{"formula": "tetragonal MoN₂V", "sg": "No. 123", "case": "P = 3 GPa", "xc": "DFT-PBE", "density of states N(E) averaged over approximately EF ± 0.2 eV [states/eV per atom]": 0.789, "spin polarization near the Fermi level [%]": 14.96}
{"formula": "monoclinic HfSi₄Ti₂Zr", "sg": "No. 6", "case": "ε_[001] = +3%, uniaxial", "xc": "DFT (LDA)", "density of states N(E) averaged over approximately EF ± 0.2 eV [states/eV per atom]": 0.337}